Computed values

According to RPBE, AuCuMn2Sb2 (Cm) has a magnetic moment of 0.0 μB per atom.
At the r2SCAN meta-GGA level, Sr<sub>3</sub>Ir<sub>2</sub>NiO<sub>9</sub> (No. 194) shows a magnetic moment of 0.0 μB per atom.
According to HSE06 hybrid DFT, CuCrHfSe4 (P2/m) (+1% uniaxial strain along [001]) has a magnetic moment of 0.4 μB per atom.
According to AM05, nickel monophosphide (No. 194) (using the NiAs cell parameters) has a magnetic moment of 0.0 μB per atom.